Simulation summary

Crystal	Space group	Functional	Result
AgAl<sub>5</sub>Se<sub>8</sub>	P-42m	r2SCAN and r2SCAN+rVV10	refractive indices for light polarised (across c) 2.373; refractive indices for light polarised (along c) 2.380
BaSrMgAs<sub>2</sub>	Cmc2<sub>1</sub>	r²SCAN	refractive indices for light polarised (along a) 2.833; refractive indices for light polarised (along b) 2.755; refractive indices for light polarised (along c) 2.820
Ta2W2O11	C2	r²SCAN	refractive indices for light polarised (at θ = 3° from z and φ = 180° from x) 1.893; refractive indices for light polarised (along b) 1.924; refractive indices for light polarised (at θ = 87° from z and φ = 0° from x) 1.981
LaCu<sub>2</sub>ScO<sub>2</sub>Se<sub>2</sub>	P4mm	r²SCAN	refractive indices for light polarised (across c) 2.923; refractive indices for light polarised (along c) 2.708
HfP<sub>2</sub>Se<sub>6</sub>	R3	r²SCAN	refractive indices for light polarised (across c) 2.863; refractive indices for light polarised (along c) 2.290
HfTa(PO<sub>4</sub>)<sub>3</sub>	R3c	r²SCAN	refractive indices for light polarised (across c) 1.721; refractive indices for light polarised (along c) 1.692
Au<sub>2</sub>GeS<sub>3</sub>	Cmc2<sub>1</sub>	r²SCAN	refractive indices for light polarised (along a) 2.360; refractive indices for light polarised (along b) 2.694; refractive indices for light polarised (along c) 2.747
Pb<sub>3</sub>ZrTi<sub>2</sub>O<sub>9</sub>	Cm	r²SCAN	refractive indices for light polarised (at θ = 76° from z and φ = 180° from x) 2.394; refractive indices for light polarised (at θ = 14° from z and φ = 0° from x) 2.465; refractive indices for light polarised (along b) 2.465